DFT results

HgGeO3 [R-3c, No. 167] by DFT-HSE06 (remark: doubtful: it includes the strain energy of another functional's geometry) -> ΔE$_f$ -1.0 eV per atom